First-principles data

crystal & space group & method & result \\
\hline
Eu$_{2}$Ge (europium germanide) & Pnma, no. 62 & r²SCAN & 4p orbital population per Ge atom (occupied states) 3.1; barycentre of the filled part of the Ge 4p band referenced to the Fermi energy -1.54 eV \\
Sc2HfGa & P4/mmm & r²SCAN & 4p orbital population per Ga atom (occupied states) 2.5; barycentre of the filled part of the Ga 4p band referenced to the Fermi energy -2.40 eV \\
Fr2O & R-3m & r2SCAN+rVV10 & 2p orbital population per O atom (occupied states) 5.4; DOS-weighted average of E − E$_{VBM}$ over occupied O 2p states -0.40 eV \\
intermetallic PdCuAuAl & F$\bar{4}$3m, no. 216 & r²SCAN & 3p orbital population per Al atom (occupied states) 2.5; barycentre of the filled part of the Al 3p band referenced to the Fermi energy -4.16 eV \\
Fe2Ni5Ir & Pbam & r²SCAN & 3d orbital population per Fe atom (occupied states) 6.5; barycentre of the filled part of the Fe 3d band referenced to the Fermi energy -3.73 eV; 3d orbital population per Ni atom (occupied states) 8.8; barycentre of the filled part of the Ni 3d band referenced to the Fermi energy -2.41 eV; 5d orbital population per Ir atom (occupied states) 8.2; barycentre of the filled part of the Ir 5d band referenced to the Fermi energy -3.38 eV \\
Ca$_{6}$Ag$_{5}$Sb (calcium silver antimonide) & Immm, no. 71 & r²SCAN & 4d orbital population per Ag atom (occupied states) 9.9; barycentre of the filled part of the Ag 4d band referenced to the Fermi energy -4.98 eV; 5s orbital population per Sb atom (occupied states) 1.8; barycentre of the filled part of the Sb 5s band referenced to the Fermi energy -9.54 eV; 5p orbital population per Sb atom (occupied states) 4.9; barycentre of the filled part of the Sb 5p band referenced to the Fermi energy -2.49 eV \\
Nb$_{4}$Zn$_{2}$C (niobium zinc carbide) & Fd$\bar{3}$m, no. 227 & r²SCAN & 4d orbital population per Nb atom (occupied states) 4.4; barycentre of the filled part of the Nb 4d band referenced to the Fermi energy -2.32 eV; 3d orbital population per Zn atom (occupied states) 9.9; barycentre of the filled part of the Zn 3d band referenced to the Fermi energy -7.55 eV; 2p orbital population per C atom (occupied states) 3.3; barycentre of the filled part of the C 2p band referenced to the Fermi energy -3.89 eV \\
La4CoGe2 & P21/m & r²SCAN & 4s orbital population per Ge atom (occupied states) 1.4; barycentre of the filled part of the Ge 4s band referenced to the Fermi energy -7.86 eV; 4p orbital population per Ge atom (occupied states) 3.0; barycentre of the filled part of the Ge 4p band referenced to the Fermi energy -1.67 eV \\